## PtPdZn in No. 107
GGA-PBEsol results
lowest optical phonon at the zone centre (negative if imaginary): 113.2 cm⁻¹
resistivity from phonons at 300 K (in the basal plane): 3.362 μΩ cm
resistivity from phonons at 300 K (along c): 5.428 μΩ cm
electron-phonon coupling constant λ: 0.165
electrons' mean free path at 300 K: 23.44 nm

## scheelite-type YVO4 in No. 88, -1% biaxial strain in the (100) plane
r²SCAN results
lowest optical phonon at the zone centre (negative if imaginary): 153.9 cm⁻¹
mean electronic relative permittivity: 4.629
long-wavelength refractive index (mean over directions): 2.151
expt.: unstrained YVO4 (I41/amd): refractive index = 1.97 (at 800 nm)